Simulation summary

crystal	space group	functional	result
C20H28Cu3N4O16	P-1	r2SCAN+rVV10 shifted to the HSE06 gap	refractive index at long wavelengths 1.63; electronic permittivity 2.65; refractive index at 589 nm 1.65; birefringence at long wavelengths 0.163; birefringence at 589 nm 0.177; Abbe number 38
Ca4GeS5	I4	r2SCAN shifted to the HSE06 gap	refractive index at long wavelengths 2.39; electronic permittivity 5.73; refractive index at 589 nm 2.55; birefringence at long wavelengths 0.004; birefringence at 589 nm 0.025; Abbe number 11
Rb4ScNp3S8	R-3m	r2SCAN+rVV10 shifted to the HSE06 gap	refractive index at long wavelengths 2.45; electronic permittivity 5.99; refractive index at 589 nm 2.83; birefringence at long wavelengths 0.452; birefringence at 589 nm 0.852; onset of direct absorption at 1 per μm 1.30 eV
Sr2FeO3Cl	P4/nmm	r2SCAN+U shifted to the HSE06 gap	refractive index at long wavelengths 1.94; electronic permittivity 3.76; refractive index at 589 nm 1.99; birefringence at long wavelengths 0.038; birefringence at 589 nm 0.053; Abbe number 24
Li4V(BO3)2	Pnnm	r2SCAN+U shifted to the HSE06 gap	refractive index at long wavelengths 1.66; electronic permittivity 2.77; refractive index at 589 nm 1.68; birefringence at long wavelengths 0.066; birefringence at 589 nm 0.069; Abbe number 55
Na2VBr2Cl2	Cmmm	r2SCAN+U+rVV10 shifted to the HSE06 gap	refractive index at long wavelengths 1.72; electronic permittivity 2.96; refractive index at 589 nm 1.75; birefringence at long wavelengths 0.035; birefringence at 589 nm 0.041; Abbe number 40
CeGdO2I2	P4mm	r2SCAN+rVV10 shifted to the HSE06 gap	refractive index at long wavelengths 1.98; electronic permittivity 3.92; refractive index at 589 nm 2.01; birefringence at long wavelengths 0.084; birefringence at 589 nm 0.090; Abbe number 43
C24H20Br2N2O4	P-1	r2SCAN+rVV10 shifted to the HSE06 gap	refractive index at long wavelengths 1.77; electronic permittivity 3.14; refractive index at 589 nm 1.81; birefringence at long wavelengths 0.234; birefringence at 589 nm 0.257; Abbe number 28